Calculated properties

Task: estimate the DFT (r2SCAN) result for YCu2Er (Fm-3m) (keeping the YCu2In lattice).
Answer: net magnetic moment 0.73 μB per atom

Q: What does DFT (LDA) give for KYF4 (R-3m)?
A: The theoretical smallest direct gap is 7.251 eV.